Computed values

Compound, Theory, Bulk modulus [GPa]
chalcopyrite BeGeP2, r2SCAN+rVV10, 93